* Au4CuSn [No. 12]: r2SCAN enthalpy of formation 0.0 eV/atom
* YInSiGeO7 [P1]: r2SCAN enthalpy of formation -2.7 eV/atom
* AgC2K [No. 131]: r2SCAN lowest q = 0 optical phonon frequency ν_opt (minus sign if imaginary) 31.31 cm-1
* PtTi2V [No. 123]: MACE-MPA-0 (machine-learned potential) enthalpy of formation -0.5 eV/atom
* Ge2Mg3O8Zn [No. 166]: r2SCAN total (electronic + ionic) dielectric constant 9
* SnPbGeTe3 [Cc]: SevenNet-l3i5 (machine-learned potential) cell volume per atom 32 Å³/atom
* Rb2VCl3F [Immm]: r²SCAN+D3(BJ) (remark: not the ground state) magnetization M 0.4 Bohr magnetons per atom
* BaMgSnSe4 [P4/nbm]: PBEsol total (electronic + ionic) dielectric constant 9
* C2PZr3 [No. 194]: PBEsol electron-phonon resistivity at 300 K 25 μΩ·cm
* Kr [No. 223], pressure: 3 GPa: rVV10 cell volume per atom 34 Å³/atom
* β-Bi2O11Ti4, under biaxial strain of +2% in the (001) plane: r²SCAN+SOC theoretical smallest direct gap 2.833 eV
* HfIn6Sc4Ti [No. 139]: r2SCAN (remark: without LO-TO splitting) highest Γ-point phonon frequency 248 cm-1